DFT results

Ta1 Ti1 W2 [P-3m1], neutral W vacancy (next to 4 Ti and 4 W), calculated in a cell of 36 atoms
functional: r2SCAN
average outward displacement of the defect's nearest neighbors: -0.056 Å
largest host-atom relaxation distance: 0.125 Å

Y2AgCu4Ga3 [P-4m2], neutral Ga-on-Y antisite, 30-atom cell
functional: r2SCAN
average outward displacement of the defect's nearest neighbors: 0.013 Å
largest host-atom relaxation distance: 0.192 Å

Na1 P2 S6 Y1 [P-1], neutral P-on-S antisite defect (site 5 of 6), calculated in a cell of 40 atoms
functional: r2SCAN
average outward displacement of the defect's nearest neighbors: 0.011 Å
largest host-atom relaxation distance: 0.262 Å

SrLa2Ag [P4mm], neutral Sr vacancy, 32-atom cell
functional: r2SCAN
average outward displacement of the defect's nearest neighbors: -0.072 Å
largest host-atom relaxation distance: 0.708 Å

Mo1 Nb3 [Fm-3m], neutral Nb vacancy (next to 8 Nb), calculated in a cell of 32 atoms
functional: r2SCAN
average outward displacement of the defect's nearest neighbors: -0.086 Å
largest host-atom relaxation distance: 0.086 Å

Co6PtNi2Al3 [C2/m], neutral Co vacancy (next to 4 Al, 4 Co, 3 Ni and 1 Pt), 24-atom cell
functional: PBEsol
average outward displacement of the defect's nearest neighbors: -0.012 Å
largest host-atom relaxation distance: 0.165 Å

As2 Ga3 Sb1 [P-4m2], neutral As vacancy (site 3 of 3), calculated in a cell of 24 atoms
functional: r2SCAN
average outward displacement of the defect's nearest neighbors: -0.149 Å
largest host-atom relaxation distance: 0.991 Å

Au1 Ca2 Ge4 Pt3 [P-4m2], neutral Ge vacancy (site 2 of 3), calculated in a cell of 30 atoms
functional: r2SCAN
average outward displacement of the defect's nearest neighbors: 0.060 Å
largest host-atom relaxation distance: 0.170 Å

Na1 O6 Pb2 Sc1 [R3], neutral Pb vacancy (site 1 of 2), calculated in a cell of 30 atoms
functional: r2SCAN
average outward displacement of the defect's nearest neighbors: 0.239 Å
largest host-atom relaxation distance: 0.314 Å

Cd1 Mg1 O3 Zn1 [C2/m], neutral Cd-on-Mg antisite defect, calculated in a cell of 36 atoms
functional: HSE06
average outward displacement of the defect's nearest neighbors: 0.127 Å
largest host-atom relaxation distance: 0.198 Å

Ag4 Mg6 Y1 [P-6m2], neutral Mg vacancy (4-fold site), calculated in a cell of 33 atoms
functional: r2SCAN
average outward displacement of the defect's nearest neighbors: -0.340 Å
largest host-atom relaxation distance: 0.639 Å

SrAgVTe3 [P21/m], neutral V-on-Te antisite (next to 1 Ag and 2 V), 24-atom cell
functional: r2SCAN
average outward displacement of the defect's nearest neighbors: -0.383 Å
largest host-atom relaxation distance: 1.433 Å